| Formula | System | Method | Remark | Average bond length around Re [angstrom] | Displacement of the Re atom from its ideal lattice site [angstrom] | M_tot per dopant [Bohr magnetons] | Average distance from the original host atom to its nearest neighbors before substitution [angstrom] |
|---|---|---|---|---|---|---|---|
| HfS2 (P-3m1) with Re on 4.17% of the Hf sites (6.2×10²⁰ cm⁻³) | bulk layered crystal, periodic array of neutral dopants, at the undoped r2SCAN+rVV10 lattice, site symmetry -3m | r2SCAN+rVV10 | not checked against measurements | 2.463 | 0.00 | 3 | 2.539 |